ordered Ga0.875Al0.125As (F-43m), interstitial platinum, an ordered alloy, with the pure elements as reservoirs
functional: HSE
remark: a lower state may be missing; a hybrid suits this metal reservoir poorly; not checked against measurements
midgap formation energy: 1.44 eV
most stable charge state with the Fermi level at midgap: 0.00 e
defect formation energy at the valence band maximum (q = 0): 1.44 eV

otherwise H-passivated (111) surface of Si, band of the rock of SiH2 bonded to Cl and Si (mixed with the motion of the slab's own bonds; one mode per cell) at the reacting site after the step SiH2Cl2(g) → SiH2Cl* + Cl* (at two neighbouring top atoms (bare Si and bare Si)), 1.2 nm² cell
functional: GGA-PBEsol
remark: not checked against measurements; the product may have lower forms; rough, from few k-points
in-plane IR intensity per cell (x + y): 0.9 km/mol